First-principles data

- Al 4-atom cluster supported on TiN(111) with a complete NH layer occupying the next layer of N sites: r2SCAN+rVV10 (remark: an idealized termination; this method missed its lab check; reactions weren't searched for, so a lower one may exist) energy of the surface-bond-breaking configuration relative to the lowest-energy intact configuration -1.70 eV